Calculations on CaMgCuGa (space group C2/m) with r2SCAN meta-GGA yield an electrons per atom (filled shells, Cu 3d) of 9.8, a band centre from the Fermi level (filled shells, Cu 3d) of -3.05 eV, an electrons per atom (filled shells, Ga 4s) of 1.5, a band centre from the Fermi level (filled shells, Ga 4s) of -6.30 eV, an electrons per atom (filled shells, Ga 4p) of 3.3 and a band centre from the Fermi level (filled shells, Ga 4p) of -2.03 eV.
With r2SCAN+U, we obtain for Sr₂FeWO₆ (strontium iron tungstate) (space group P1̄) a mean electron mass of 2.10 electron masses.
Calculations on C₁₁H₁₂N₄O₃S (space group P1̄) with r2SCAN+rVV10 yield a nearest neighbours (H–O) of 0.98 Å, a nearest neighbours (H–N) of 1.02 Å, a nearest neighbours (C–H) of 1.08 Å, a nearest neighbours (C–O) of 1.24 Å, a nearest neighbours (C–N) of 1.31 Å and a nearest neighbours (C–C) of 1.39 Å.
Calculations on SrVSi₂O₇ (space group Cmcm) with r2SCAN+U yield a largest spin moment within a sphere of 0.72 μB.